DFT results

Fe4Ni3PtSi16 (space group P4/mmm) by DFT-r2SCAN → net magnetization 0.00 μB/atom
La$_{5}$YGe$_{4}$ (space group P312, no. 149) by DFT-r2SCAN (remark: the magnetic order is undecided) → net magnetization 0.15 μB/atom